Calculated properties

compound & system & functional & chemical shift of the core level [eV] & core-level shift excluding final-state screening [eV] & final-state relaxation component of ΔBE [eV] \\
\hline
α-AlF₃ & XPS F 1s signal, reference: LiF, in space group 225 & DFT-r2SCAN & 0.86 & 0.55 & 0.31 \\